Calculated properties

Ni5AuGa4 (space group P4/mmm)
functional: DFT-r2SCAN
remark: metallic, and in good metals electrons carry most of the heat
bulk over shear modulus: 3.77
longitudinal sound speed: 4.82 km/s
transverse sound speed: 2.13 km/s
mean sound speed: 2.41 km/s
Debye temperature: 310 K
minimum lattice thermal conductivity: 0.95 W/(m K)

Sr3Pd4Ge2 (space group C2/m)
functional: DFT-r2SCAN
remark: metallic, and in good metals electrons carry most of the heat
bulk over shear modulus: 3.35
longitudinal sound speed: 3.46 km/s
transverse sound speed: 1.60 km/s
mean sound speed: 1.80 km/s
Debye temperature: 187 K
minimum lattice thermal conductivity: 0.45 W/(m K)